First-principles data

| formula | theory | remark | result |
|---|---|---|---|
| Im-3m Li(110) on P213 PtAl(110), fit 4 | r2SCAN+rVV10 | - | work of interfacial separation 2.65 J m⁻²; shortest interfacial contact distance 2.48 Å; junction contact potential -1.54 eV |
| P6/mmm YbSi2(10-11) on Pm-3m SrTl(100), fit 2 | r2SCAN+rVV10 | - | work of interfacial separation 1.23 J m⁻²; shortest interfacial contact distance 2.67 Å; junction contact potential 0.126 eV |
| Pnnm RuAs2(010) on Fd-3m Ge(110), fit 2 | r2SCAN+rVV10 | - | work of interfacial separation 2.04 J m⁻²; shortest interfacial contact distance 2.44 Å; interface dipole Δ 0.0457 eV |
| bcc Li(100) grown on tetragonal TiAl3(001) | r2SCAN+rVV10 | - | work of interfacial separation 2.01 J m⁻²; shortest interfacial contact distance 2.70 Å; junction contact potential -1.15 eV |
| Fddd RuAl2(001) on P-3m1 La2O3(0001) | r2SCAN+rVV10 | - | work of interfacial separation 1.19 J m⁻²; shortest interfacial contact distance 1.92 Å; interface dipole Δ 1.68 eV |
| β-Lu2Si2O7(110) grown on monoclinic Sc2Si2O7(110) | r2SCAN+rVV10 | - | work of interfacial separation 2.55 J m⁻²; shortest interfacial contact distance 2.10 Å; interface dipole Δ -0.160 eV |
| monoclinic Pt3Si(10-1) grown on cubic TiC(100) | r2SCAN+rVV10 | - | work of interfacial separation 2.63 J m⁻²; shortest interfacial contact distance 1.88 Å; junction contact potential 0.519 eV |
| hexagonal NbAu2(10-10) grown on rhombohedral InGaZnO4(11-20) | r2SCAN+rVV10 | this method failed a lab check: work of separation | work of interfacial separation 2.98 J m⁻² |
| bcc Nb(100) grown on rhombohedral Fe2O3(01-12) | r2SCAN+rVV10 | this method failed a lab check: work of separation | work of interfacial separation 3.51 J m⁻² |
| monoclinic Ta2Se3(10-1) grown on tetragonal WSi2(001) | r2SCAN+rVV10 | - | work of interfacial separation 0.919 J m⁻²; shortest interfacial contact distance 2.46 Å; junction contact potential -0.0581 eV |
| Im-3m Cr(100) on P-3m1 Ni2In3(10-10), fit 3 | r2SCAN+rVV10 | - | work of interfacial separation 2.62 J m⁻²; shortest interfacial contact distance 2.42 Å; junction contact potential -0.488 eV |
| orthorhombic FeSe2(101) grown on trigonal SrZn2As2(10-11) | r2SCAN+rVV10 | - | work of interfacial separation 0.572 J m⁻²; shortest interfacial contact distance 2.57 Å; interface dipole Δ 0.551 eV |
| rhombohedral BaTiO3(11-20) grown on tetragonal CdSnP2(110) | r2SCAN+rVV10 | - | work of interfacial separation 1.08 J m⁻²; shortest interfacial contact distance 2.11 Å; interface dipole Δ -1.86 eV |
| monoclinic Pt3Si(110) grown on tetragonal CoSn2(100) | r2SCAN+rVV10 | - | work of interfacial separation 2.27 J m⁻²; shortest interfacial contact distance 2.56 Å; junction contact potential 1.12 eV |
| Cc Cu2GeS3(010) on Pnma CaTiO3(100) | r2SCAN+rVV10 | - | work of interfacial separation 1.10 J m⁻²; shortest interfacial contact distance 1.84 Å; interface dipole Δ 1.37 eV |
| film of Cu(001) on LaOBr(001) | r2SCAN+rVV10 | this method failed a lab check: a work of adhesion's change between two substrates | work of separation (WoS) 0.440 J m⁻²; work of adhesion (limited to the metal's work of cohesion) 0.437 J m⁻²; wetting angle θ 142 ° |
| rhombohedral BaTiO3(11-20) grown on tetragonal SnO2(110), coincidence cell 3 | r2SCAN+rVV10 | - | work of interfacial separation 1.62 J m⁻²; shortest interfacial contact distance 2.03 Å; interface dipole Δ -1.64 eV |
| P63/mmc InGaO3(0001) on P-3m1 MgBr2(0001) | r2SCAN+rVV10 | - | work of interfacial separation 0.192 J m⁻²; shortest interfacial contact distance 3.27 Å; interface dipole Δ 0.165 eV |
| cubic Xe(110) grown on cubic NbRuSb(110) | r2SCAN+rVV10 | - | work of interfacial separation 0.373 J m⁻²; shortest interfacial contact distance 3.12 Å; interface dipole Δ -1.09 eV |
| tetragonal MoO2(101) grown on tetragonal SnO2(101) | r2SCAN+rVV10 | this method failed a lab check: work of separation | work of interfacial separation 3.41 J m⁻² |
| tetragonal BaSe3(100) grown on rhombohedral RbSmO2(0001) | r2SCAN+rVV10 | - | work of interfacial separation 0.247 J m⁻²; shortest interfacial contact distance 3.40 Å; interface dipole Δ 2.62 eV |
| antifluorite Na2O(110) grown on tetragonal ZnSiAs2(110) | r2SCAN+rVV10 | - | work of interfacial separation 1.68 J m⁻²; shortest interfacial contact distance 1.68 Å; interface dipole Δ -3.40 eV |
| cubic CsH(100) grown on hexagonal ZnO(10-10) | r2SCAN+rVV10 | - | work of interfacial separation 0.911 J m⁻²; shortest interfacial contact distance 1.62 Å; interface dipole Δ -2.96 eV |
| cubic BeS(111)B grown on rhombohedral RbHoO2(0001) | r2SCAN+rVV10 | - | work of interfacial separation 1.40 J m⁻²; shortest interfacial contact distance 1.45 Å; interface dipole Δ 6.35 eV |
| hexagonal NbN(10-11) grown on orthorhombic Pd3Te2(010) | r2SCAN+rVV10 | - | work of interfacial separation 2.94 J m⁻²; shortest interfacial contact distance 2.12 Å; junction contact potential -1.00 eV |
| cubic Ar(100) grown on orthorhombic MgTe2O5(001), coincidence cell 2 | r2SCAN+rVV10 | - | work of interfacial separation 0.109 J m⁻²; shortest interfacial contact distance 3.62 Å; interface dipole Δ -0.0740 eV |
| tetragonal ScVO4(100) grown on trigonal Te(10-10) | r2SCAN+rVV10 | - | work of interfacial separation 0.329 J m⁻²; shortest interfacial contact distance 3.10 Å; interface dipole Δ 0.475 eV |
| trigonal Ti6O(0001) grown on orthorhombic TiGe2(010) | r2SCAN+rVV10 | - | work of interfacial separation 3.82 J m⁻²; shortest interfacial contact distance 2.55 Å; junction contact potential 0.0650 eV |
| tetragonal CuGaSe2(110) grown on cubic TbNiSb(110) | r2SCAN+rVV10 | - | work of interfacial separation 1.33 J m⁻²; shortest interfacial contact distance 2.28 Å; interface dipole Δ 1.18 eV |
| triclinic HfZrO4(110) [baddeleyite (110)] grown on monoclinic LuTaO4(010) | r2SCAN+rVV10 | - | work of interfacial separation 1.56 J m⁻²; shortest interfacial contact distance 2.12 Å; interface dipole Δ -0.788 eV |
| hexagonal NiAs(10-11) grown on monoclinic As2Te3(201), coincidence cell 2 | r2SCAN+rVV10 | this method failed a lab check: work of separation | work of interfacial separation 0.492 J m⁻² |
| orthorhombic Sr3Sn2O7(001) grown on tetragonal CuGaSe2(103) | r2SCAN+rVV10 | - | work of interfacial separation 1.44 J m⁻²; shortest interfacial contact distance 1.83 Å; interface dipole Δ -1.03 eV |